First-principles data

* SC16 GaAs in Pa-3, +1.5% biaxial strain in the (111) plane: MACE-MPA-0+D3(BJ) (machine-learned potential) strain energy Es 3.387 meV/atom, mean in-plane stress σ∥ (positive = tensile) 1.674 GPa
* Si2 Ti1 Zr1 in Pmc21, +2% uniaxial strain along [001], other dimensions held: PET-OMat-S (machine-learned potential) strain energy Es 4.197 meV/atom, uniaxial stress (+ tensile, − compressive) 4.035 GPa
* Al2 Ni1 Pt1 in P21, +1.6% biaxial strain in the (010) plane, other dimensions held: MACE-MPA-0 (machine-learned potential) strain energy Es 8.061 meV/atom, mean in-plane stress σ∥ (positive = tensile) 5.643 GPa
* C, nanosheet, -1.2% biaxial strain in its plane: PBE strain energy Es 10.09 meV/atom, average in-plane stress (tensile positive) -5.233 N/m
* MgCd2Zn2O5 in C2/m, -0.75% uniaxial strain along [100]: MACE-MPA-0 (machine-learned potential) strain energy Es 0.293 meV/atom, uniaxial stress (+ tensile, − compressive) -1.084 GPa
* In1 Se1, nanosheet, +4.8% biaxial strain in its plane: vdW-DF-C09 strain energy Es 32.34 meV/atom, average in-plane stress (tensile positive) 2.759 N/m
* Mo1 S4 W1 in P-6m2, +1% biaxial strain in the (0001) plane: PET-OMat-S+D3(BJ) (machine-learned potential) strain energy Es 2.899 meV/atom, mean in-plane stress σ∥ (positive = tensile) 2.604 GPa
* B1 ScN, -0.75% biaxial strain in the (001) plane: PBE strain energy Es 2.032 meV/atom, mean in-plane stress σ∥ (positive = tensile) -3.464 GPa
* argutite (GeO2), -1.2% uniaxial strain along [001]: PBEsol strain energy Es 1.881 meV/atom, uniaxial stress (+ tensile, − compressive) -5.182 GPa
* A7 Sb, +2% biaxial strain in the (0001) plane, other dimensions held: r2SCAN strain energy Es 9.033 meV/atom, mean in-plane stress σ∥ (positive = tensile) 2.249 GPa
* Ta3VO10 in Amm2, +1.5% shear strain between [001] and [100]: PET-OMat-S (machine-learned potential) strain energy Es -0.069 meV/atom, σ_shear 0.037 GPa
* Cs4 S4 Sn1 in P-43m, +3.6% biaxial strain in the (001) plane: PET-OMat-S (machine-learned potential) strain energy Es 4.917 meV/atom, mean in-plane stress σ∥ (positive = tensile) 0.507 GPa
* Hf1 N6 Ti5 in P-1, +2.4% biaxial strain in the (100) plane, other dimensions held: MACE-MPA-0 (machine-learned potential) strain energy Es 20.90 meV/atom, mean in-plane stress σ∥ (positive = tensile) 13.09 GPa
* Al6 Ga1 P7 in R3m, +1% uniaxial strain along [1-100]: MACE-MPA-0+D3(BJ) (machine-learned potential) strain energy Es 0.743 meV/atom, uniaxial stress (+ tensile, − compressive) 1.186 GPa
* Bi2 Pt1 in P31m, -4.5% biaxial strain in the (0001) plane, other dimensions held: PET-OMat-S (machine-learned potential) strain energy Es 47.95 meV/atom, mean in-plane stress σ∥ (positive = tensile) -6.870 GPa
* Ge1 Si2 Sn1 in P-4m2, -3% uniaxial strain along [001], other dimensions held: GFN1-xTB (tight binding) strain energy Es 7.139 meV/atom, uniaxial stress (+ tensile, − compressive) -3.105 GPa
* SrCu2N2 in P2/m, -0.75% biaxial strain in the (010) plane: SevenNet-0 (machine-learned potential) strain energy Es 0.856 meV/atom, mean in-plane stress σ∥ (positive = tensile) -1.297 GPa
* O4 Si1 Sn1 in F222, -3% biaxial strain in the (001) plane, other dimensions held: PBE strain energy Es 15.18 meV/atom, mean in-plane stress σ∥ (positive = tensile) -4.373 GPa
* Ge5 N8 Si1 in Pm, +0.75% uniaxial strain along [001]: PET-OMAD-S (machine-learned potential) strain energy Es 0.437 meV/atom, uniaxial stress (+ tensile, − compressive) 1.606 GPa
* Cu6 Sb1 Sn1 in Pmm2, +1.5% uniaxial strain along [001]: PET-OMAD-S (machine-learned potential) strain energy Es 0.601 meV/atom, uniaxial stress (+ tensile, − compressive) 0.892 GPa
* 2H-InAs, -1.2% biaxial strain in the (11-20) plane: LDA strain energy Es 2.658 meV/atom, mean in-plane stress σ∥ (positive = tensile) -1.300 GPa
* HfSnO4 in P2/c, -3.6% biaxial strain in the (010) plane: PBE strain energy Es 21.06 meV/atom, mean in-plane stress σ∥ (positive = tensile) -6.522 GPa
* Ge4 S1 Se2 Te1 in Pm, -1% biaxial strain in the (001) plane: rVV10 strain energy Es 1.400 meV/atom, mean in-plane stress σ∥ (positive = tensile) -0.876 GPa
* Al1 Ga1 In1 P3 in P3m1, -3% biaxial strain in the (0001) plane: PBE strain energy Es 21.18 meV/atom, mean in-plane stress σ∥ (positive = tensile) -5.201 GPa
* Cr3 N4 Ta3 W2 in P4mm, +2.4% biaxial strain in the (001) plane: PET-OMAD-S (machine-learned potential) strain energy Es 26.78 meV/atom, mean in-plane stress σ∥ (positive = tensile) 15.03 GPa
* Ag1 Na1 Se1 in P4/nmm, -1.5% biaxial strain in the (001) plane: PBE strain energy Es 1.831 meV/atom, mean in-plane stress σ∥ (positive = tensile) -0.883 GPa
* Co1 Mn1 Ni1 Pd1 in Pmm2, +2% biaxial strain in the (010) plane, other dimensions held: PBEsol (remark: doubtful) strain energy Es 11.38 meV/atom
* stannite-type Cu2ZnSnS4, -3% uniaxial strain along [001]: MACE-MPA-0 (machine-learned potential) strain energy Es 2.274 meV/atom, uniaxial stress (+ tensile, − compressive) -1.172 GPa
* Ca1 F4 Mg1 in Cmmm, +2.4% uniaxial strain along [100]: PBEsol strain energy Es 3.002 meV/atom, uniaxial stress (+ tensile, − compressive) 3.105 GPa
* 27R-SiC, -1.6% uniaxial strain along [1-100]: EDIP (force field) strain energy Es 3.243 meV/atom, uniaxial stress (+ tensile, − compressive) -6.255 GPa
* O6 Re1 Sc1 Sr2 in Fm-3m, +0.75% biaxial strain in the (001) plane: SevenNet-l3i5 (machine-learned potential) strain energy Es 1.376 meV/atom, mean in-plane stress σ∥ (positive = tensile) 2.188 GPa
* Hf1 O6 Sr2 Ti1 in Amm2, -2.4% biaxial strain in the (010) plane: PBEsol (remark: doubtful) strain energy Es 16.25 meV/atom